compound	symmetry	system	functional	remark	surface energy γ [J m-2]
SnSe	I4/mmm	(110) facet, t_film = 12.1 Å	mBEEF	doubtful: it includes the strain energy of another functional's geometry	0.11